Calculated properties

HSE06 on r²SCAN geometries gives an O atom (bonded to 1 In, 1 Ga and 1 Zn; 1.73 Å from the defect) at interstitial H (charge +1; as a hydroxyl; nearest metals Ga at 2.3 Å, In at 2.6 Å, Ga at 2.6 Å, Zn at 2.7 Å and Ga at 2.9 Å) in amorphous InGaZnO4 (remark: such values missed their lab check; a learned potential made the glass; the sign means little, as η is near 1) a NQCC C_Q for ¹⁷O of 4.16 MHz.